Calculated properties

In experiments on VBr3 (R-3), the density is 4.2 g/cm³ (BiI3 type, 298 K, pycnometer) and the cohesive energy is 3.36 eV per atom (heats of formation). We ran r2SCAN+rVV10 on VBr3 [R-3] and found that its density ρ is 4.42 g/cm³, its energy relative to competing phases is -49 meV per atom and its cohesive energy is 3.51 eV per atom. We ran r2SCAN+U on CoIn11W12O48 [Cmmm] and found that its density ρ is 8.24 g/cm³, its energy relative to competing phases is 19 meV per atom and its Fermi-level density of states is 0.09 per eV per atom. We ran r²SCAN on CaMg3Al8 [P3m1] and found that its density ρ is 2.40 g/cm³, its energy relative to competing phases is 6 meV per atom, its cohesive energy is 3.10 eV per atom and its Fermi-level density of states is 0.38 per eV per atom. We ran r2SCAN+rVV10 on Ca16Bi31SbO64 [Cm] and found that its density ρ is 7.26 g/cm³ and its cohesive energy is 4.57 eV per atom. We ran r²SCAN on Fe3Al2Si3 [P-1] and found that its density ρ is 5.31 g/cm³, its energy relative to competing phases is -14 meV per atom and its cohesive energy is 4.69 eV per atom. We ran r²SCAN on SrCaMnO4 [I4mm] and found that its density ρ is 4.83 g/cm³, its energy relative to competing phases is 18 meV per atom and its cohesive energy is 5.42 eV per atom. In the lab, ZrSnF6 (phase not stated) shows a density of 4.21 g/cm³ (298 K). We ran r²SCAN on ZrSnF6 [P2/c] and found that its density ρ is 4.81 g/cm³, its energy relative to competing phases is -5 meV per atom and its cohesive energy is 5.21 eV per atom. We ran r2SCANh on Ca7BiSi8Te8O48 [P312] and found that its density ρ is 4.87 g/cm³ and its energy relative to competing phases is 52 meV per atom.